DFT results

- Co₂ZnSn₄ (10-11) (R-3m, #166), 7.2 Å film: PBEsol surface energy σ 0.99 J m-2
- Ru₂CuAl₃ (100) (P4/nmm, #129), 10.6 Å film: r2SCAN+SOC surface energy σ 1.95 J m-2
- Pb6S5 (C2/m), (110) surface, 17.6 Å film: PET-MAD-S 1.6 (machine-learned potential) surface energy σ 0.18 J m-2
- HfV2Ga4 (I4/mmm), (101) surface, 12.0 Å film: r2SCAN+D3(BJ)-ATM+SOC (remark: doubtful: it includes the strain energy of another functional's geometry) surface energy σ 1.85 J m-2
- Ge6SiC (Cm), (010) surface, 3.8 Å film: PBEsol surface energy σ 0.71 J m-2
- In₂AlNAs₂ (11-20) (P3m1, #156), 5.9 Å film: HSE06 (remark: doubtful: it includes the strain energy of another functional's geometry) surface energy σ 0.59 J m-2
- YHfCoAs₂ (10-10) (P6₃mc, #186), 10.4 Å film: PET-OMat-S+D3(BJ) (machine-learned potential) surface energy σ 2.15 J m-2
- Rb₃AuI₂ (100) (I4/mmm, #139), 5.1 Å film: r2SCAN surface energy σ 0.17 J m-2
- MgAg₃ (0001) (P6₃/mmc, #194), 4.7 Å film: AM05 (remark: doubtful: it includes the strain energy of another functional's geometry) surface energy σ 0.99 J m-2
- Nb₂Co₂In (101) (P4/mbm, #127), 7.0 Å film: PBEsol surface energy σ 2.30 J m-2
- CsLiSeO4 (F-43m), (110) surface, 11.5 Å film: MACE-MPA-0 (machine-learned potential) surface energy σ 0.30 J m-2
- Ca₂V₂O₇ (calcium pyrovanadate) (C2/m, #12), (110) slab, 11.2 Å film: r2SCAN+D3(BJ)-ATM surface energy σ 0.70 J m-2
- TaRh₂ (001) (Cmcm, #63), 7.8 Å film: r2SCAN+SOC (remark: doubtful: it includes the strain energy of another functional's geometry) surface energy σ 2.71 J m-2
- LaY₄ (10-11) (R-3m, #166), 9.2 Å film: HSE06 (remark: doubtful: it includes the strain energy of another functional's geometry) surface energy σ 1.02 J m-2
- K₂TlBr₃ (001) (Immm, #71), 13.9 Å film: SevenNet-0 (machine-learned potential) surface energy σ 0.19 J m-2
- Ta3W (R-3m), (0001) surface, 3.8 Å film: PBEsol surface energy σ 3.17 J m-2
- Pt₂PdGe₄ (11-20) (R-3m, #166), 4.0 Å film: r2SCAN+SOC (remark: doubtful: it includes the strain energy of another functional's geometry) surface energy σ 0.91 J m-2
- CaIr₂Zn₄ (101) (I4/mmm, #139), 8.2 Å film: HSE06 (remark: doubtful: it includes the strain energy of another functional's geometry) surface energy σ 1.41 J m-2
- W₂Mo₅ (101) (I4/mmm, #139), 9.3 Å film: PBEsol surface energy σ 3.75 J m-2
- SrY₂Ni₄Ga₂ (001) (C2/m, #12), 7.8 Å film: PBEsol surface energy σ 1.56 J m-2
- CsRbAuP (010) (Ama2, #40), 19.0 Å film: r2SCAN surface energy σ 0.48 J m-2
- CaScCu₂Ge₂ (11-20) (P-3m1, #164), 6.3 Å film: LDA (remark: doubtful: it includes the strain energy of another functional's geometry) surface energy σ 1.56 J m-2
- Zr₄GaPN₂ (11-20) (P-6m2, #187), 5.0 Å film: r2SCAN surface energy σ 1.81 J m-2
- Y₂Pt₂Bi (100) (P4/mbm, #127), 15.8 Å film: BEEF-vdW (remark: doubtful: it includes the strain energy of another functional's geometry) surface energy σ 1.14 J m-2